Simulation summary

At the DFT-r2SCAN level, ZnHgV2O7 [C2, #5] shows a strong optical absorption onset E_onset at 10 μm⁻¹ of 3.081 eV, a RI at 589 nm of 2.503, an imaginary part of the refractive index at 589 nm of 0.000 and a RI at 193 nm of 1.812.

At the DFT-HSE06 level, MgZnHf2N4 [C2] shows a strong optical absorption onset E_onset at 10 μm⁻¹ of 4.623 eV, a reflectance (589 nm) of 16.19 %, a RI at 589 nm of 2.346, an imaginary part of the refractive index at 589 nm of 0.000, a RI at 193 nm of 2.699 and an imaginary part of the refractive index at 193 nm of 1.405.